Simulation summary

Task: estimate the r2SCAN+U result for CoF7Sn [Cmcm, #63].
Answer: volumetric mass density 4.29 g/cm3 and energy relative to competing phases 1 meV per atom

Q: What does GGA-PBE give for MoNi6Rh2 [Immm, #71]?
A: The volumetric mass density is 9.96 g/cm3, the energy relative to competing phases is 39 meV per atom, the energy of cohesion is 5.20 eV per atom and the electronic DOS g(EF) is 1.45 per eV per atom.

Task: estimate the r2SCAN+U result for NiGaF6 [P312].
Answer: volumetric mass density 4.68 g/cm3 and energy relative to competing phases 54 meV per atom

Task: estimate the r2SCAN meta-GGA result for CFeTa [P4/nmm, #129].
Answer: volumetric mass density 11.85 g/cm3, energy relative to competing phases 15 meV per atom, energy of cohesion 7.19 eV per atom and electronic DOS g(EF) 0.18 per eV per atom

Q: What does r2SCAN+U give for GaMo2O6V [R-3, #148]?
A: The volumetric mass density is 6.21 g/cm3 and the energy relative to competing phases is 7 meV per atom.

Task: estimate the GGA-PBE result for orthorhombic perovskite GaO3Sm.
Answer: volumetric mass density 7.58 g/cm3 and energy relative to competing phases 42 meV per atom

Task: estimate the r2SCAN+rVV10 result for Mg4Te5Yb [I-4, #82].
Answer: volumetric mass density 4.29 g/cm3, energy relative to competing phases 95 meV per atom and energy of cohesion 3.30 eV per atom

Q: What does r2SCAN meta-GGA give for AuKSe2 [Pmmm, #47]?
A: The volumetric mass density is 5.44 g/cm3, the energy relative to competing phases is 50 meV per atom and the energy of cohesion is 2.99 eV per atom.

Task: estimate the r2SCAN+rVV10 result for Hf3Nb6Se [Cmcm].
Answer: volumetric mass density 10.35 g/cm3, energy relative to competing phases 77 meV per atom, energy of cohesion 6.55 eV per atom and electronic DOS g(EF) 1.06 per eV per atom

Q: What does r2SCAN meta-GGA give for Be5Fe7Si7 [I4mm, #107]?
A: The volumetric mass density is 5.73 g/cm3, the energy of cohesion is 4.69 eV per atom and the electronic DOS g(EF) is 0.146 per eV per atom.

Task: estimate the r2SCAN meta-GGA result for Fe3Ge2Mn [P-62m, #189].
Answer: volumetric mass density 7.94 g/cm3, energy of cohesion 4.22 eV per atom and electronic DOS g(EF) 0.169 per eV per atom

Task: estimate the r2SCAN meta-GGA result for Ni4Si3SrZn [Cmcm, #63].
Answer: volumetric mass density 5.97 g/cm3, energy relative to competing phases 33 meV per atom, energy of cohesion 4.48 eV per atom and electronic DOS g(EF) 0.55 per eV per atom

Task: estimate the GGA-PBE result for ZrNiPb [F-43m].
Answer: volumetric mass density 9.76 g/cm3, energy relative to competing phases -46 meV per atom and energy of cohesion 5.03 eV per atom

Task: estimate the r2SCAN meta-GGA result for Ca3P4Si2 [P21/c, #14].
Answer: volumetric mass density 2.53 g/cm3, energy relative to competing phases -67 meV per atom and energy of cohesion 4.28 eV per atom

Q: What does r2SCAN meta-GGA give for NaOsSn4 [I4/mcm, #140]?
A: The volumetric mass density is 8.39 g/cm3, the energy of cohesion is 3.70 eV per atom and the electronic DOS g(EF) is 0.38 per eV per atom.

Q: What does r2SCAN+rVV10 give for alpha-ZrI2 [P21/m]?
A: The volumetric mass density is 5.94 g/cm3, the energy relative to competing phases is -57 meV per atom and the energy of cohesion is 4.01 eV per atom.

Task: estimate the GGA-PBEsol result for Ti5Sb3 [P63/mcm].
Answer: volumetric mass density 6.83 g/cm3 and electronic DOS g(EF) 1.29 per eV per atom

Q: What does r2SCAN meta-GGA give for Cs3Mo6Se7 [Amm2, #38]?
A: The volumetric mass density is 4.86 g/cm3, the energy relative to competing phases is 81 meV per atom, the energy of cohesion is 4.18 eV per atom and the electronic DOS g(EF) is 0.31 per eV per atom.

Task: estimate the r2SCAN+rVV10 result for BaFeNS [Cmcm, #63].
Answer: volumetric mass density 5.12 g/cm3, energy relative to competing phases 80 meV per atom and energy of cohesion 4.99 eV per atom

Task: estimate the GGA-PBE result for beryllium sulfate [Cc, #9].
Answer: volumetric mass density 2.31 g/cm3 and energy of cohesion 5.02 eV per atom
In the lab, BeSO4 (tetragonal, I-4) shows a density of 2.443 g/cm³ (298 K).

Q: What does r2SCAN+U+rVV10 give for Cl6Co2Cr [C2/m, #12]?
A: The volumetric mass density is 3.30 g/cm3 and the energy relative to competing phases is 23 meV per atom.

Q: What does r2SCAN meta-GGA give for HgSrTl [P63mc, #186]?
A: The volumetric mass density is 9.14 g/cm3, the energy relative to competing phases is 12 meV per atom, the energy of cohesion is 1.94 eV per atom and the electronic DOS g(EF) is 0.39 per eV per atom.

Task: estimate the r2SCAN+rVV10 result for gallium monochloride [Cmcm, #63].
Answer: volumetric mass density 3.69 g/cm3, energy relative to competing phases 157 meV per atom and energy of cohesion 2.96 eV per atom

Task: estimate the r2SCAN+U result for La2MnO6V [R-3, #148].
Answer: volumetric mass density 6.43 g/cm3 and energy relative to competing phases 9 meV per atom